Simulation summary

Q: What does r2SCAN+rVV10 give for perovskite BaTiO3:Na,Ta (2 Na_Ba + 2 Ta_Ti per 8 f.u.) (single SQS, zero stress, space group Cm) (remark: not checked against measurements)?
A: The mean bond distance around Na is 2.767 Å, the smallest nearest-neighbor distance around Na is 2.608 Å, the effective co-ordination number of sodium is 10.7, the maximum displacement d_max of Na from its ideal site is 0.27 Å, the mean bond distance around Ba is 2.821 Å and the smallest nearest-neighbor distance around Ba is 2.730 Å.